{"formula": "Mg-doped m-Hf0.5Zr0.5O2 (P21/c), 6.25 cat% Mg, with 3.12% compensating O vacancies", "case": "coherent with the (001) plane of the polar phase at +2% biaxial strain, in its own most stable orientation, one SQS supercell (Hf15Zr15Mg2O62)", "xc": "r2SCAN+rVV10", "remark": "not checked against measurements", "calculated Eg (counting any defect levels) [eV]": 4.1}
{"formula": "(Al, Ta) co-doped monoclinic Hf0.5Zr0.5O2 (P21/c) with 3.12% Al and 3.12% Ta on the cation sites", "case": "fully relaxed Hf15Zr15AlTaO64 supercell, one special quasi-random structure", "xc": "r2SCAN+rVV10", "remark": "not checked against measurements", "shortest pseudocubic lattice parameter [Å]": 5.096, "middle pseudocubic lattice parameter [Å]": 5.178, "longest pseudocubic lattice parameter [Å]": 5.278}
{"formula": "fluorinated monoclinic HfO2(-111), with 18.3 F per nm²", "case": "one impact of a neutral 15 eV Ar atom, incident along the normal, aimed at a point 0.1 Å from the middle of the widest gap between the top atoms, on a line that passes 1.73 Å from F 1.0 Å above the top and 1.85 Å from F 0.3 Å above the top, slab at 0 K, depths below the host's highest atom, negative above it", "xc": "r2SCAN molecular dynamics", "remark": "the total energy wasn't well conserved; one trajectory, not a mean", "projectile kinetic energy at 51.5 fs [eV]": 5.21, "projectile kinetic energy at 64.5 fs [eV]": 5.10, "projectile kinetic energy at 77.5 fs [eV]": 5.25, "projectile kinetic energy at 90.4 fs [eV]": 5.27, "projectile kinetic energy at 103.3 fs [eV]": 5.25}
{"formula": "aqueous-phase Si–O bond scission by HF + H3O⁺ in the SiO2 model cluster Si(OSiH3)F2-OSiH3", "case": "microsolvated by 3 additional H2O, c(preassociated etchant) = 1 mol/L, associative path", "xc": "ωB97M-V/C-PCM//B3LYP-D4", "remark": "this method missed its lab check; the change with temperature is unreliable", "log10 k (Eyring, per bond, k in s⁻¹, 80 °C, 1 M preassociated etchant)": 0.8}
{"formula": "InGaZnO4 in the amorphous state", "case": "Zn atom (bonded to 4 O; 3.43 Å from the defect) at interstitial H (charge +1; as a hydroxyl; nearest metals Ga at 2.5 Å, Ga at 2.6 Å, In at 2.6 Å, Ga at 2.9 Å and Zn at 3.1 Å)", "xc": "HSE06 on r2SCAN geometries", "remark": "such values missed their lab check; a learned potential made the glass", "⁶⁷Zn NQCC (C_Q) [MHz]": 21.1}
{"formula": "gas-phase reaction CH3C(CH2)NCH2 → CH3CCH2 + CH2N", "xc": "optB88-vdW//PBE0-D3(BJ)", "remark": "not checked against measurements", "ΔH_298K of reaction [kJ/mol]": 342.7}
{"formula": "RhSi", "sg": "Pnma", "case": "crystal structure from r2SCAN, cell edges b, a, c in order of increasing length", "xc": "r2SCAN with spin–orbit coupling", "Sharvin conductance per unit area through the (111) plane [×10¹⁵ S/m²]": 0.315}
{"formula": "reaction Al(C2H5)2(acac)* → Al(C2H5)2* + acac* on Al-terminated θ-CuAl2(001)", "case": "acac: acetylacetonate", "xc": "optB88-vdW//rev-vdW-DF2", "remark": "this method puts whole depositions too far uphill; the surface itself rearranges", "energy of reaction with all species adsorbed separately [eV]": 0.59}
{"formula": "4H-SiC", "case": "complex formed by an O-on-C substitution and an O-on-C substitution, 4H polytype, charge +2, on the C site with 4 Si at 1.88 to 1.90 Å, atom: Si with 1 O at 1.80 Å, 2 C at 1.86 Å and 1 Si at 2.37 Å, 1.8 Å from the defect", "xc": "r²SCAN", "ground-state partial charge on silicon from Bader analysis [e]": 2.02, "change in Si Bader charge relative to the perfect crystal [e]": -0.72}
{"formula": "amorphous SiO2 with 4.1 OH/nm²", "case": "reaction [C2H3O2]* + Ru(tmm)(CO)3 → [C2H3O2]Ru(tmm)(CO)2* + CO (Ru(tmm)(CO)3 = tricarbonyl(trimethylenemethane)ruthenium) at a full inhibitor layer of acetic acid (bound by AcOH + OH* → C2H3O2* + H2O; 3.4 per nm²), 1.45 nm² surface unit cell", "xc": "ωB97M-V//r2SCAN+rVV10", "remark": "not checked against measurements; one patch of a glass that a learned potential made; the slab has a lower form", "reaction energy with the products still adsorbed, referenced to the separated reactants [eV]": 0.49, "overall energy change of reaction from isolated reactants to isolated products [eV]": 0.65}
{"formula": "gaseous Ru(C4H6)(CO)3", "case": "name: (butadiene)tricarbonylruthenium", "xc": "B2GP-PLYP-D3(BJ)//ωB97X-D3(BJ)", "remark": "not checked against measurements", "ionization energy without geometry relaxation [eV]": 8.57, "adiabatic ionization energy (AIE) [eV]": 7.88, "AEA with rearrangement upon electron attachment [eV]": 0.55, "VDE of the rearranged anion [eV]": 2.49}
{"formula": "bare Mo(110)", "case": "reaction MoO2Cl2 → MoO2Cl* + Cl* at a full inhibitor layer of hexamethyldisilazane (bound by SiMe3(NHSiMe3) → SiC3H10N* + SiC3H9*; 1.3 per nm²), 1.54 nm² cell, gas at 10 Pa", "xc": "transition-state theory on optB88-vdW//r2SCAN+rVV10", "remark": "not checked against measurements; an unconfirmed saddle; the adsorbed precursor is ionized, so this holds only at about one per cell; the inhibitors move aside, over an unknown barrier; with estimated vibrations", "log10(r_net / s⁻¹) per site at 250 °C, competing reactions neglected": 4.2, "log10(r_net / s⁻¹) per site at 400 °C, competing reactions neglected": 4.2, "log10(r_net / s⁻¹) per site at 550 °C, competing reactions neglected": 4.1}
{"formula": "Li2ZnSi", "sg": "P6_3/mmc", "case": "crystal structure from r2SCAN", "xc": "LAK + Boltzmann transport with a constant mean free path", "remark": "not checked against measurements", "transverse orbital magnetoresistance Δρ/ρ at Bλ = 100 T nm (averaged over three axes) [%]": 2.6, "transverse orbital magnetoresistance Δρ/ρ at Bλ = 1000 T nm (averaged over three axes) [%]": 61, "relative resistivity change from orbital motion in a longitudinal magnetic field, averaged over three axes at Bℓ = 100 T nm [%]": 0.21, "relative resistivity change from orbital motion in a longitudinal magnetic field, averaged over three axes at Bℓ = 1000 T nm [%]": 3.2}
{"formula": "aqueous cleavage of the B-O bond of [B(OH)F2-OSiH3]⁻ (a cluster model of borosilicate glass) by water", "case": "3 further explicit waters, in pure water, dissociative path", "xc": "PBE0-D3(BJ)/SMD//B3LYP-D4", "remark": "this method missed its lab check", "complexation free energy at 25 °C (reactant complex minus separated reactants) [kJ/mol]": 11.8, "Gibbs energy of the reaction intermediate referenced to the infinitely separated reactants (after bond scission, with no group in its place, 25 °C) [kJ/mol]": 79.8, "Gibbs free energy of the product complex relative to the separated reactants at 25 °C [kJ/mol]": 21.8}
{"formula": "bare (0001) face of ruthenium", "case": "H2O adsorbed on a full inhibitor layer of HCOOH (bound by HCOOH → CHO2* + ½ H2; 7.6 per nm²), 1.57 nm² surface unit cell", "xc": "transition-state theory on optB88-vdW//r2SCAN+rVV10", "remark": "r2SCAN+rVV10 missed its lab check on layers' densities and losses", "Arrhenius activation energy for molecular desorption (250 °C) [eV]": 0.73, "lg(k_des/s⁻¹), molecular desorption, T = 150 °C": 8.6, "lg(k_des/s⁻¹), molecular desorption, T = 250 °C": 10.3, "lg(k_des/s⁻¹), molecular desorption, T = 350 °C": 11.4, "lg(k_des/s⁻¹), molecular desorption, T = 450 °C": 12.2}
{"formula": "the reaction Al(C2H5)3* → Al(C2H5)2* + C2H5* on Al/Ni-terminated NiAl(110) precovered with 4.3 CO per nm²", "case": "0.94 nm² cell", "xc": "optB88-vdW//rev-vdW-DF2", "remark": "the same calculation in rev-vdW-DF2 missed its lab check on clean surfaces' barriers", "ETS relative to the gas-phase reactant [eV]": -1.11, "coverage-induced shift of the transition-state energy from its clean-surface value, both relative to the gas phase [eV]": -0.13}
{"formula": "4H-SiC (P63mc) with a substitutional Ga concentration of 1.0×10²¹/cm³ (2.08% of C lattice sites)", "case": "dopants: neutral and periodic, site: hexagonal, neighbors: 4 Si, lattice: undoped r2SCAN, site symmetry: 3m, SOC: off", "xc": "TASK on r2SCAN geometries", "remark": "not checked against measurements; another form is close in energy, and other methods may prefer it; the valence band edge is ill-defined", "calculated mean energy of the lowest minority-spin impurity band in the gap (above the valence band edge) [eV]": 0.78, "calculated bottom of the lowest minority-spin impurity band in the gap (above the valence band edge) [eV]": 0.76, "calculated top of the lowest minority-spin impurity band in the gap (above the valence band edge) [eV]": 0.80, "occupancy of the lowest minority-spin impurity band in the band gap [%]": 100, "share on Ga of the lowest minority-spin impurity band in the gap [%]": 30, "proportion of the lowest in-gap impurity band localised on the neighbours of Ga (minority spin) [%]": 25}
{"formula": "amorphous Ta2O5 with 4.7 OH per nm²", "case": "reaction O-H* + SiMe3(NMe2) → O-SiMe3* + HNMe2 (SiMe3(NMe2) = (dimethylamino)trimethylsilane), 1.27 nm² cell", "xc": "r2SCAN+rVV10", "remark": "one patch of a glass that a learned potential made; the slab has a lower form", "d(Si–O) of the new bond in the product [Å]": 1.68}
{"formula": "gaseous GaCl(NMe2)2⁺", "case": "doublet, cation of: chlorobis(dimethylamido)gallium", "xc": "ωB97X-D3(BJ)", "net atomic charge of gallium in the Hirshfeld scheme [e]": 0.61, "net atomic charge of chlorine in the Hirshfeld scheme [e]": -0.13, "lowest Hirshfeld charge on a single dimethylamido ligand [e]": 0.02, "highest net Hirshfeld charge of any dimethylamide ligand [e]": 0.49, "spin population (Hirshfeld) of the gallium atom": 0.02, "spin population (Hirshfeld) of the chlorine atom": 0.00}
{"formula": "gas-phase dissociative electron attachment e⁻ + Ni(MeCp)2 → Ni(MeCp)⁻ + MeCp", "xc": "PBE0-D3(BJ)//ωB97X-D3(BJ)", "remark": "not checked against measurements; a ground state's spin is unsure", "0 K thermochemical threshold energy [eV]": 2.74}
{"formula": "Te adatom on a freestanding 2H-MoS2 monolayer", "xc": "r2SCAN+rVV10", "remark": "not checked against measurements", "binding energy of the free neutral atom to the sheet (positive if bound) [eV]": 1.04}
{"formula": "the gas-phase silylation Zn(C2H5)2 + SiH2Cl2 → Zn(SiHCl2)(C2H5) + C2H6", "xc": "ωB97X-D3(BJ)", "activation entropy at 298 K and 1 bar relative to the separated reactants on the singlet surface [J/(mol K)]": -164.6, "zero-point vibrational energy contribution to the enthalpy of activation from separated reactants along the singlet path [kJ/mol]": -6.0}
{"formula": "the gas-phase reaction SnEt2 → SnHEt + C2H4", "xc": "ωB97M(2)//PBE0-D3(BJ)", "remark": "not checked against measurements", "ΔH_298K for the reaction [kJ/mol]": 110.8}
{"formula": "ZB ZnO containing indium dopants on 4.17% of cation sites and compensating cation vacancies at a site fraction of 2.08%", "case": "fully relaxed Zn45In2O48 supercell, one special quasi-random structure", "xc": "GGA-PBEsol", "remark": "not checked against measurements", "a-axis lattice constant [Å]": 4.566}
{"formula": "α-BeO", "case": "vacant O site, defect charge of -2", "xc": "r²SCAN", "remark": "such values missed their lab check", "initial-state contribution to the O 1s XPS binding-energy shift from the pristine crystal, averaged over 2 atoms 2.9 Å from the defect centre [eV]": -2.45, "O 1s initial-state CLS (binding-energy scale, perfect-crystal reference) of one atom at a distance of 4.6 Å from the defect centre [eV]": -2.42}
{"formula": "the gas-phase dissociation GeMe(OH) → GeMe + OH", "xc": "r2SCAN-D4//ωB97X-D3(BJ)", "remark": "not checked against measurements", "BDE at 0 K [eV]": 4.33}
{"formula": "a-InGaZnO (In:Ga:Zn = 2:2:1)", "case": "O atom (bonded to 3 In and 1 Ga; 3.09 Å from the defect) at interstitial H (charge -1; as a hydroxyl; nearest metals Ga at 2.6 Å, In at 2.6 Å, Ga at 2.6 Å, In at 2.7 Å and Ga at 3.1 Å)", "xc": "HSE06 on r2SCAN geometries", "remark": "such values missed their lab check; a learned potential made the glass; it may ionize in a larger cell; metals trap two of the electrons, and in HSE06 such forms are almost never as stable as charge +1", "nuclear quadrupole coupling constant C_Q of ¹⁷O [MHz]": 2.61}
{"formula": "reaction Ni(dmap)2(g) + 2 SiH4(g) → NiSi2(s) + 2 CH3CHCHN(CH3)CH3(g) + 3 H2(g) + 2 H2O(g)", "case": "dmap: 1-dimethylamino-2-propoxide", "xc": "ωB97M-V with measured sublimation enthalpies and rev-vdW-DF2's formation energy of the solid", "remark": "this method missed its lab check", "ΔHr at 298 K [eV]": -1.33}
{"formula": "single-atom V on a suspended graphene sheet with a 4N-substituted divacancy rim", "xc": "r2SCAN+rVV10", "remark": "not checked against measurements; leaving the opening costs more", "permeation barrier across the sheet, referenced to the landing site [eV]": 0.12}
{"formula": "a-InGaZnO (In:Ga:Zn = 5:1:3)", "case": "H on metal at interstitial H (charge -1)", "xc": "LAK on r2SCAN geometries", "remark": "such values missed their lab check, which had only other elements; a learned potential made the glass; some sites include a lasting rearrangement of the glass; most sites probably have a lower form", "mean abs(C_Q) for ²H over 16 sites [MHz]": 0.054, "²H quadrupole coupling e²qQ/h (C_Q), smallest magnitude among 16 sites [MHz]": 0.023, "maximum magnitude of the ²H quadrupolar coupling constant C_Q over 16 sites [MHz]": 0.098, "standard deviation (1σ) of the magnitude of the ²H quadrupolar coupling constant C_Q over 16 sites [MHz]": 0.023, "size of the quadrupole coupling C_Q of ²H (mean over the 4 sites where it's bonded to 2 In) [MHz]": 0.044, "size of the quadrupole coupling C_Q of ²H (mean over the 5 sites where it's bonded to 1 In and 1 Zn) [MHz]": 0.062}
{"formula": "the gas-phase reaction Zn(OH) → Zn + OH", "xc": "ωB97M-V//PBE0-D3(BJ)", "remark": "not checked against measurements", "reaction enthalpy for bond cleavage at 298 K [kJ/mol]": 175.0, "ΔrG (298 K, 1 bar) [kJ/mol]": 147, "ΔrG (500 K, 1 bar) [kJ/mol]": 128, "ΔrG (700 K, 1 bar) [kJ/mol]": 109}
{"formula": "Si-I", "case": "vanadium at a substitutional site, dopant-favourable growth limit, (Δμ_V, Δμ_Si) = (-1.39, 0) eV with respect to the elements", "xc": "r2SCAN with HSE06 band edges", "remark": "not converged with the cell's size; not checked against measurements", "formation energy E_f of the defect with charge 0 for a Fermi level at the top of the valence band [eV]": 3.92}